Simulation summary

Co₂Fe (space group No. 164) by PBEsol -> lattice parameter a 2.466 Å, unit cell dimension c 6.074 Å, D_calc 9.020 g/cc, mean nearest-neighbour (NN) spacing 2.443 Å, minimum distance between any two atoms 2.432 Å